DFT results

Ti4W5 (space group P-3m1) by rMS-RPBEl -> cell volume per atom 16.0 Å³/atom
ordered Cd₀.₆Zn₀.₄Se₀.₈Te₀.₂ (space group Cm, no. 8), at 2 GPa by DFT-PBEsol -> cell volume per atom 25.8 Å³/atom
Au5In (space group R32) by r²SCAN+SOC -> mean density of states in a window of roughly ±0.2 eV centred on EF 0.297 states/eV per atom
BaSrPdGa (space group R3m, no. 160), at 2 GPa by DFT-r2SCAN -> relative volume change -8.498 %
Ti₈CN (space group Fm3̄m, no. 225) by vdW-DF-cx -> enthalpy of formation -0.62 eV/atom
zinc telluride (space group P6₄22, no. 181), +4.5% shear strain between [0001] and [1-100] by r²SCANh -> calculated energy band gap 1.54 eV; vs measured: unstrained ZnTe (zinc blende, F-43m): band gap = 2.25 eV
CaMg₂S₃ (space group C2/m, no. 12) by DFT-r2SCAN -> static relative permittivity 13.7
RbAlPH (space group P6₃mc, no. 186), -3% biaxial strain in the (0001) plane by DFT-PBEsol -> strain energy Es 13.56 meV per atom, ⟨σ∥⟩ (tension positive) -3.499 GPa
Ta₃TiW₂C₃ (space group P3m1, no. 156) by HISS -> calculated energy band gap 0.00 eV
TlO₃Br (space group R3m, no. 160) by DFT-r2SCAN (remark: doubtful: two programs disagree under PBEsol) -> c lattice constant 8.174 Å; vs measured: a = 6.149, c = 8.049 Å (KBrO3 type)
HfRh₂Co (space group P4/mmm, no. 123) by DFT-PBEsol -> enthalpy of formation -0.55 eV/atom
KNa2Au3Sb2 (space group R-3m) by PET-OMAD-S (machine-learned potential) -> second-order elastic constant C44 18.35 GPa, maximum phonon frequency at Γ (simulation cell) 198.9 1/cm, Poisson's ratio (Voigt–Reuss–Hill average) 0.289, speed of sound (longitudinal, polycrystalline) 2.561 km s⁻¹, vt (polycrystal) 1.395 km s⁻¹, Debye temperature derived from elastic moduli 157.2 K